Simulation summary

crystal & symmetry & system & method & remark & result \\
\hline
HfSiO4 & I41/amd & Zn on Hf's site, net spin 1 μB at charge +1 and 0 μB at charge 0 & DD-r2SCAN & the same atoms are lower as another defect; from an extrapolated curve; such barriers missed their lab check, and real ones can be far lower & classical h⁺ capture barrier (CCD curve crossing, q_initial = 0) 0.00 eV; E_b (Marcus), hole capture, q = 0 0.01 eV \\
m-zirconium(IV) oxide & - & O_i, spin magnetic moments of 0 and 1 μB in charge states +2 and +1, respectively & DFT (r2SCAN) & one charge is never the lowest (negative U); the host also self-traps holes; such barriers missed their lab check, and real ones can be far lower & classical h⁺ capture barrier (CCD curve crossing, q_initial = +1) 0.30 eV \\
gallium mononitride & - & H_i-Si_Ga complex, spin magnetic moments of 1 and 0 μB in charge states +1 and 0, respectively & DD-r2SCAN & one charge is never the lowest (negative U); the pair isn't bound at some charges; such barriers missed their lab check, and real ones can be far lower & E_b,n (classical, CC diagram, q = +1 before capture) 0.16 eV; Marcus electron-capture barrier, q = +1 0.16 eV; E_b (Marcus), hole capture, q = 0 0.02 eV \\
germanium & - & In_Ge-Al_Ge complex, spin magnetic moments of 1 and 0 μB in charge states -1 and -2, respectively & DD-r2SCAN & the pair isn't bound at some charges; the carrier changes its orbital on the way; such barriers missed their lab check, and real ones can be far lower & E_b,n (classical, CC diagram, q = -1 before capture) 0.03 eV; Marcus electron-capture barrier, q = -1 0.05 eV; E_b (Marcus), hole capture, q = -2 0.15 eV \\
zinc-blende ZnS & F-43m & Co_Zn, spin magnetic moments of 3 and 2 μB in charge states 0 and -1, respectively & DD-r2SCAN & such barriers missed their lab check, and real ones can be far lower & E_b,n (classical, CC diagram, q = 0 before capture) 0.16 eV; Marcus electron-capture barrier, q = 0 0.13 eV \\
elemental silicon & - & Zn_Si-Sn_Si complex, spin magnetic moments of 0 and 1 μB in charge states 0 and -1, respectively & DFT (r2SCAN) & such barriers missed their lab check, and real ones can be far lower & E_b,n (classical, CC diagram, q = 0 before capture) 0.53 eV; Marcus electron-capture barrier, q = 0 0.69 eV \\
carbon & Fd-3m & Zn_C, spin magnetic moments of 3 and 2 μB in charge states +1 and 0, respectively & hybrid DFT (HSE06) & the spin is unsure; such barriers missed their lab check, and real ones can be far lower & classical h⁺ capture barrier (CCD curve crossing, q_initial = 0) 1.06 eV; E_b (Marcus), hole capture, q = 0 0.83 eV \\
zinc-blende SiGe & F-43m & O_i-V_Ge complex, ordered compound, not a random alloy, M_tot(q = -1) = 1 μB, M_tot(q = -2) = 0 μB & HISS & the same atoms are lower as another defect; such barriers missed their lab check, and real ones can be far lower & E_b,n (classical, CC diagram, q = -1 before capture) 0.03 eV; Marcus electron-capture barrier, q = -1 0.02 eV; E_b (Marcus), hole capture, q = -2 1.17 eV \\
hexagonal boron nitride & - & N_B, spin magnetic moments of 0 and 1 μB in charge states +2 and +1, respectively & DFT (r2SCAN) & one charge would lose its carrier to a band; such barriers missed their lab check, and real ones can be far lower & classical h⁺ capture barrier (CCD curve crossing, q_initial = +1) 0.16 eV; E_b (Marcus), hole capture, q = +1 0.16 eV \\
indium monophosphide & - & P_In, spin magnetic moments of 0 and 1 μB in charge states +2 and +1, respectively & HISS & from an extrapolated curve; such barriers missed their lab check, and real ones can be far lower & E_b,n (classical, CC diagram, q = +2 before capture) 0.10 eV \\
4H-SiC & P63mc & vanadium (V, which isn't a vacancy) on Si's site next to a vacancy of C, on the hexagonal site of C and the hexagonal site of Si, net spin 1 μB at charge 0 and 0 μB at charge -1 & hybrid DFT (HSE06) & the spin is unsure; a lower electronic state was found; the carrier changes its orbital on the way; from an extrapolated curve; such barriers missed their lab check, and real ones can be far lower & classical h⁺ capture barrier (CCD curve crossing, q_initial = -1) 0.65 eV \\
zinc monoxide & - & V_Zn-F_O complex, spin magnetic moments of 1 and 0 μB in charge states 0 and -1, respectively & HISS & from an extrapolated curve; such barriers missed their lab check, and real ones can be far lower & classical h⁺ capture barrier (CCD curve crossing, q_initial = -1) 0.05 eV \\
tetragonal strontium titanium trioxide & I4/mcm & Zn_Ti, spin magnetic moments of 1 and 0 μB in charge states -1 and -2, respectively & HISS & one charge is never the lowest (negative U); depends on the cell's size; may include a distortion of the host itself; such barriers missed their lab check, and real ones can be far lower & E_b,n (classical, CC diagram, q = -1 before capture) 0.78 eV; classical h⁺ capture barrier (CCD curve crossing, q_initial = -2) 0.09 eV \\
beta-Ga2O3 & C2/m & Be on Ga's site next to a vacancy of O, on the Ga site with 4 O neighbours at a mean 1.84 Å and the O site with 3 Ga neighbours at a mean 1.91 Å, net spin 1 μB at charge 0 and 0 μB at charge -1, in a metastable form at charge -1 & DD-r2SCAN & one charge is never the lowest (negative U); the host also self-traps holes; such barriers missed their lab check, and real ones can be far lower & classical h⁺ capture barrier (CCD curve crossing, q_initial = -1) 1.40 eV \\
bixbyite diindium trioxide & - & N_O, spin magnetic moments of 1 and 0 μB in charge states 0 and -1, respectively & hybrid DFT (HSE06) & the host also self-traps holes; such barriers missed their lab check, and real ones can be far lower & classical h⁺ capture barrier (CCD curve crossing, q_initial = -1) 0.47 eV; E_b (Marcus), hole capture, q = -1 0.20 eV \\
tetragonal tin(II) oxide & - & V_O, spin magnetic moments of 0 and 1 μB in charge states +2 and +1, respectively & HISS & one charge is never the lowest (negative U); from an extrapolated curve; such barriers missed their lab check, and real ones can be far lower & E_b,n (classical, CC diagram, q = +2 before capture) 0.03 eV; Marcus electron-capture barrier, q = +2 0.02 eV; E_b (Marcus), hole capture, q = +1 0.02 eV \\
quartz (silicon(IV) oxide) & P3221 & Li_i-C_O complex, spin magnetic moments of 0 and 1 μB in charge states +3 and +2, respectively & DFT (r2SCAN) & the same atoms are lower as another defect; one charge is never the lowest (negative U); the pair isn't bound at some charges; an unsure charge correction; such barriers missed their lab check, and real ones can be far lower & classical h⁺ capture barrier (CCD curve crossing, q_initial = +2) 0.12 eV; E_b (Marcus), hole capture, q = +2 0.12 eV \\
ZrSiO4 & I41/amd & P on Si's site, net spin 1 μB at charge 0 and 0 μB at charge -1, in a metastable form at charge 0 & HISS & one charge is never the lowest (negative U); it has rearranged away from the named sites; a lower electronic state was found; one vibration describes it poorly; such barriers missed their lab check, and real ones can be far lower & E_b,n (classical, CC diagram, q = 0 before capture) 0.11 eV; Marcus electron-capture barrier, q = 0 0.04 eV; classical h⁺ capture barrier (CCD curve crossing, q_initial = -1) 1.87 eV; E_b (Marcus), hole capture, q = -1 0.60 eV \\
zinc-blende GaAs & F-43m & N on As's site next to a vacancy of As, net spin 0 μB at charge +3 and 1 μB at charge +2 & DD-r2SCAN & one charge is never the lowest (negative U); such barriers missed their lab check, and real ones can be far lower & classical h⁺ capture barrier (CCD curve crossing, q_initial = +2) 0.03 eV; E_b (Marcus), hole capture, q = +2 0.02 eV \\
anatase (titanium(IV) oxide) & - & N_O, μ_tot(q = +2) = 1 μB, μ_tot(q = +1) = 0 μB, q = +1 in a metastable atomic configuration & HISS & one charge is never the lowest (negative U); it has rearranged away from the named sites; a lower electronic state was found; one vibration describes it poorly; such barriers missed their lab check, and real ones can be far lower & E_b,n (classical, CC diagram, q = +2 before capture) 0.06 eV; Marcus electron-capture barrier, q = +2 0.04 eV \\
hafnium zirconate & Pc & S_O, at an O site coordinated by 2 Hf and 1 Zr (mean distance 2.11 Å), magnetic moment 1 μB in charge state +3 and 0 μB in charge state +2, metastable configuration in charge state +3 & hybrid DFT (HSE06) & one charge is never the lowest (negative U); the host also self-traps holes; such barriers missed their lab check, and real ones can be far lower & classical h⁺ capture barrier (CCD curve crossing, q_initial = +2) 0.07 eV; E_b (Marcus), hole capture, q = +2 0.09 eV \\
monoclinic hafnium(IV) oxide & - & N_i-Ti_Hf complex, μ_tot(q = +1) = 0 μB, μ_tot(q = 0) = 1 μB, q = 0 in a metastable atomic configuration & DFT (r2SCAN) & one charge is never the lowest (negative U); from an extrapolated curve; such barriers missed their lab check, and real ones can be far lower & E_b,n (classical, CC diagram, q = +1 before capture) 0.13 eV \\
alpha-aluminum(III) oxide & - & Mo_Al, spin magnetic moments of 0 and 1 μB in charge states +3 and +2, respectively & HISS & the carrier changes its orbital on the way; such barriers missed their lab check, and real ones can be far lower & classical h⁺ capture barrier (CCD curve crossing, q_initial = +2) 0.03 eV; E_b (Marcus), hole capture, q = +2 0.03 eV \\
aluminium nitride & - & Sb_N, μ_tot(q = +5) = 1 μB, μ_tot(q = +4) = 0 μB, q = +4 in a metastable atomic configuration & DFT (r2SCAN) & one charge is never the lowest (negative U); the spin is unsure; an unsure charge correction; one vibration describes it poorly; such barriers missed their lab check, and real ones can be far lower & classical h⁺ capture barrier (CCD curve crossing, q_initial = +4) 0.24 eV; E_b (Marcus), hole capture, q = +4 0.16 eV \\